Computed values

MgS2O6·6H2O (P-1) by HSE06 -> theoretical least direct gap 7.38 eV, theoretical band gap with spin-orbit coupling 7.30 eV